DFT results

[r2SCAN+D3(BJ)-ATM] Ga7 P3 Sb4 (Cm, no. 8), neutral antisite P on the Ga sublattice (site 4 of 7), relative to the pure elements, supercell of 42 atoms (remark: doubtful: it includes the strain energy of another functional's geometry): defect formation enthalpy ΔH_f = 2.13 eV